Simulation summary

Compound, Symmetry, Case, Functional, Energy relative to the unstrained cell [meV/atom], "Uniaxial stress, positive in tension [GPa]"
Cu2TaNbS6, Pmc21, +1.6% uniaxial strain along [010], GGA-PBE, 0.640, 0.683